DFT (LDA) predicts that a Ge1 Sc2 Se2 Te2(100) slab in Imm2, #44 (film thickness 5.6 Å) has an ionization energy of 4.8 eV.
CHGNet 0.3.0 (machine-learned potential) predicts that ordered ZrGe0.5Si0.5O4 in P2/m, #10 has a mean atomic volume of 11 Å3/atom.
DFT-PBE predicts that a face-centered cubic Rh(110) slab (film thickness 13.4 Å) has a calculated bandgap of 0.0 eV. In the lab, bulk Rh (Fm-3m) shows a band gap of 0 eV (a metal, no gap).
DFT-PBEsol gives As substituting for S in corderoite (Hg3S2Cl2) in I213 (1 in 8) (remark: doubtful: it includes the strain energy of another functional's geometry) a substitution energy of 1.5 eV.